{"compound": "NSc3Zr", "space_group": "Pm-3m", "method": "DFT-r2SCAN", "E_f [eV atom⁻¹]": -0.68}
{"compound": "AlGaO4Zn", "space_group": "P4_122", "method": "DFT-r2SCAN", "mass per unit volume [g/cm³]": 5.44, "energy relative to competing phases [meV per atom]": 4, "cohesive energy [eV atom⁻¹]": 5.20}
{"compound": "At5GaMg", "space_group": "I-4", "method": "r²SCAN+rVV10", "V/N [Å3/atom]": 40.4}
{"compound": "ordered Sc0.25Ga0.75N", "space_group": "Cmc2_1", "method": "DFT-r2SCAN", "net magnetic moment μ [μB/atom]": 0.00}
{"compound": "Cr2O10SiTi3", "space_group": "C2", "method": "r²SCAN+U", "mass per unit volume [g/cm³]": 3.82, "energy relative to competing phases [meV per atom]": 70}
{"compound": "Ca4MgNiSi2", "space_group": "I4/mcm", "system": "(001) surface, no spin", "method": "DFT-r2SCAN", "remark": "perhaps lowered by a distortion", "surface formation energy [J/m^2]": 0.81}
{"compound": "ZrTiCr2Ge2", "space_group": "P-62m", "system": "double counting: fixed, bands: r2scan, kelvin: 600", "method": "r²SCAN+DMFT at 600 K with a fixed double counting, paramagnetic", "gap in the paramagnetic DMFT spectral function [eV]": 0.0, "largest long-time local moment (z component, paramagnetic DMFT) [μB]": 1.55, "largest DMFT instantaneous local moment m_inst along the spin quantisation axis [μB]": 2.51}
{"compound": "IrSe5W", "space_group": "P2_1/c", "method": "r²SCAN+rVV10", "E_f [eV atom⁻¹]": -0.40}